First-principles data

According to GGA-PBEsol, a sheet of BiSbS3 has a calculated E_gap of 0.68 eV.
According to PET-OMat-S (machine-learned potential), NbTaLi2O6 (R3) (+2.25% (0001) biaxial strain, out-of-plane dimension fixed) has a strain energy per atom of 8.026 meV/atom and a mean in-plane stress σ∥ (positive = tensile) of 4.813 GPa.